DFT results

With B2GP-PLYP-D3(BJ)//ωB97X-D3(BJ), we obtain for gaseous MnO3Cl (name: chlorotrioxomanganese) (remark: not checked against measurements; the double hybrid and the other functionals disagree; this method's vertical and adiabatic electronic energies are in an impossible order, so at least one is poor) a vertical electron affinity of 1.46 eV. With B2GP-PLYP-D3(BJ)//ωB97X-D3(BJ), we obtain for gaseous Co(CO)(NO)(N2) (name: carbonyl(dinitrogen)(nitrosyl)cobalt) (remark: not checked against measurements; this method's vertical and adiabatic electronic energies are in an impossible order, so at least one is poor) a vertical electron affinity of 0.78 eV.